Computed values

crystal, symmetry, experiment, method, calculated band gap [eV]
BaBi4Ti4O15, Cm, BaBi4Ti4O15 (phase not stated): band gap 3.3 eV (powder), HSE06 hybrid DFT, 3.79